DFT results

Task: estimate the DFT (PBEsol) result for a neutral Ba vacancy in BaSrBiF2 (I4mm) (25-atom cell, from the pure elements).
Answer: formation energy 3.65 eV

Q: What does DFT (PBEsol) give for a neutral Ni vacancy (site 3 of 3) in Ni7B3 (P63mc) (40-atom cell, B-rich)?
A: The formation energy is 1.12 eV.